First-principles data

monoclinic La4GeBi2Se [P2/m, monoclinic] by r2SCAN+rVV10 => La 5d PDOS at EF (states/eV/La atom) 0.12, La 4f PDOS at EF (states/eV/La atom) 0.027, Ge 4s PDOS at EF (states/eV/Ge atom) 0.001, Ge 4p PDOS at EF (states/eV/Ge atom) 0.20, Bi 6s PDOS at EF (states/eV/Bi atom) 0.00, Bi 6p PDOS at EF (states/eV/Bi atom) 0.098
orthorhombic intermetallic Cu2Au5Al [Pbam, orthorhombic] by r2SCAN => C44 42.3 GPa, C55 39.2 GPa, C66 16.9 GPa
orthorhombic intermetallic YRu2Ga3 [Cmcm, orthorhombic] by r2SCAN => formation energy per atom -0.52 eV per atom
trigonal rubidium nickel scandium chloride (RbNiScCl6) [P312, trigonal] by r2SCAN+U+rVV10 => spontaneous magnetization 0.092 T
rhombohedral magnesium manganese aluminum sulfide (Mg2MnAl3S8) [R-3m, rhombohedral] by r2SCAN => formation energy per atom -1.30 eV per atom
tetragonal strontium palladium zinc silicide (Sr2Pd3ZnSi4) [P-4m2, tetragonal] by r2SCAN => first-neighbor distance r(Pd–Si) 2.46 Å, first-neighbor distance r(Zn–Si) 2.52 Å, first-neighbor distance r(Sr–Si) 3.25 Å
CaCoB4 [Pbam] by r2SCAN => absorptive part ε2 of the interband dielectric function averaged from 800 to 2500 nm 14
monoclinic rubidium bichromate [P21/c, monoclinic] by r2SCAN => Rb 4p electron count per atom (filled states) 6.0, Rb 4p-band center vs. VBM (occupied states) -7.84 eV, Cr 3d electron count per atom (filled states) 3.9, Cr 3d-band center vs. VBM (occupied states) -3.32 eV, O 2p electron count per atom (filled states) 4.7, O 2p-band center vs. VBM (occupied states) -1.82 eV
tetragonal intermetallic Y4Rh3Zn [P4/mmm, tetragonal] by r2SCAN => ε2^inter(3 eV) 10, ε2^inter(5 eV) 10
tetragonal intermetallic La2Ga2Al [P4/mbm, tetragonal] by r2SCAN => real relative permittivity (n² − k²) at 633 nm -2.6, imaginary part of the dielectric constant at a wavelength of 633 nm 28
orthorhombic palladium gallium germanide (Pd8Ga2Ge) [Immm, orthorhombic] by r2SCAN => absorption cross section per particle volume (C_abs/V) for a small sphere immersed in water, 400 to 700 nm 18 μm²/μm³, absorption cross section per particle volume (C_abs/V) for a small sphere immersed in water, 700 to 1350 nm 4.6 μm²/μm³
tetragonal intermetallic TaPt6In [P4/mmm, tetragonal] by r2SCAN => average atomic basin volume of tantalum from Bader analysis 11.5 Å^3, average atomic basin volume of platinum from Bader analysis 17.1 Å^3, average atomic basin volume of indium from Bader analysis 13.3 Å^3
tetragonal intermetallic SrNi4Sn2 [I4/mcm, tetragonal] by r2SCAN => hyperbolic window width 0.00 eV, absorptive part ε2 of the interband dielectric function averaged from 800 to 2500 nm 32
rhombohedral intermetallic DyAl3 [R-3m, rhombohedral] by r2SCAN => formation energy per atom -0.47 eV per atom
C12H12BrP [C2/m] by r2SCAN+rVV10 => C 2p electron count per atom (filled states) 3.1, H 1s electron count per atom (filled states) 0.7, H 1s-band center vs. VBM (occupied states) -5.67 eV, P 3p electron count per atom (filled states) 2.8, Br 4p electron count per atom (filled states) 5.7, Br 4p-band center vs. VBM (occupied states) -0.26 eV
orthorhombic rubidium iron sulfide (Rb3Fe2S4) [Pnma, orthorhombic] by r2SCAN+rVV10 => C11 45.9 GPa, C12 16.5 GPa, C13 19.6 GPa, C22 50.2 GPa, C23 16.9 GPa, C33 44.8 GPa
Ba6InAl [I4/mmm] by r2SCAN => shear modulus μ 8.2 GPa, elastic modulus (E) 20.3 GPa, negative ratio of transverse to axial strain 0.23, mass density 3.84 g/cm^3, hydrostatic bulk modulus 12.5 GPa, universal anisotropy 0.23
rhombohedral intermetallic LaCuAu4Ga2 [R-3m, rhombohedral] by r2SCAN => L* value 83, colour parameter a* -1, color parameter b* 9, C* 9
orthorhombic intermetallic Mn3Al [Pmmm, orthorhombic] by r2SCAN => main component Vzz of the EFG tensor at Al -1.40 ×10²¹ V/m², Al quadrupolar asymmetry parameter ηQ 0.21, absolute value of the nuclear quadrupole coupling constant of aluminum 4.97 MHz, max. NQR freq. (Al) 1.48 MHz
SrCa4Mg [Pmma] by r2SCAN => net magnetization 0.02 μ_B/atom
Na2TcI6 [R-3] by r2SCAN+rVV10 => first-neighbor distance r(Tc–I) 2.75 Å, first-neighbor distance r(Na–I) 3.14 Å
trigonal rubidium magnesium scandium bromide (RbMgScBr6) [P-31c, trigonal] by r2SCAN+rVV10 => valence-band separation Ev1 − Ev2 0.00 eV
orthorhombic strontium ruthenium germanide (Sr3Ru2Ge7) [Cmmm, orthorhombic] by r2SCAN => volume per atom 21.6 A^3/atom
rhombohedral ordered SrMg1.5Zn0.5 [R-3m, rhombohedral] by r2SCAN => real relative permittivity (n² − k²) at 633 nm -13, imaginary part of the dielectric constant at a wavelength of 633 nm 6.8